We ran r2SCAN+rVV10 on PbBa3Se4 (Pm-3m) and found that its calculated smallest direct gap is 1.87 eV.
We ran DFT-r2SCAN on Ga5IrHf (P4/mmm) and found that its bulk modulus B0 is 127 GPa.
When ThFe4P12 (Im-3) is calculated with DFT-r2SCAN, the magnetization M is 0.00 Bohr magnetons per atom.
When zinc-blende GeSi is calculated with DFT-HSE06, the volume is 21.4 Å³/atom.
We ran DFT-r2SCAN on MgAs2O4 (P42/mbc) and found that its E_form is -1.82 eV atom⁻¹.
When Au6Hf11N6 (Pmmn) is calculated with DFT-r2SCAN, the Young's modulus (Y) is 233 GPa.
We ran the study of a defect (r2SCAN+rVV10, along one configuration coordinate) on the P_S defect in AlGa2ZnLi3S7 (P1) and found that its room-temperature spectral width of the acceptor emission is 0.40 eV and its defect electron-phonon coupling strength (Huang-Rhys S) is 14.5.
We ran DFT-HSE06 on ZnSiN2 (I-42d) and found that its bulk modulus calculated with the HSE06 hybrid functional is 217 GPa, its modulus of rigidity from HSE06 is 128 GPa and its Young's modulus calculated with HSE06 is 322 GPa.